| Crystal | Symmetry | Theory | B0 [GPa] |
|---|---|---|---|
| tetragonal Ni4PtPd2Co | P4/mmm | SevenNet-l3i5 (machine-learned potential) | 205 |
| orthorhombic AgPd2Sr2 | Immm | PET-OMAD-S (machine-learned potential) | 59 |
| BeHg3Se2Te2 | Cmm2 | PET-MAD-S 1.6+D3(BJ) (machine-learned potential) | 50 |
| rhombohedral Pt2PdCo5 | R3m | SevenNet-l3i5 (machine-learned potential) | 163 |
| tetragonal GaTa2 | I4/mmm | DFT-r2SCAN | 186 |
| orthorhombic Ni3V2 | Cmcm | DFT-PBEsol | 218 |
| Au4Ag4Sn | I4/mmm | MACE-MPA-0 (machine-learned potential) | 91 |
| orthorhombic Mn3SrO4 | Cmmm | MACE-MPA-0 (machine-learned potential) | 73 |
| orthorhombic Al4InN5 | Imm2 | DFT-r2SCAN | 195 |
| orthorhombic In3Ni3RuTi | Amm2 | MACE-MPA-0 (machine-learned potential) | 128 |
| tetragonal NiLa3N3 | P4/mmm | MACE-MPA-0 (machine-learned potential) | 108 |
| Ga4As3Sb | P-4m2 | DFT-r2SCAN | 66 |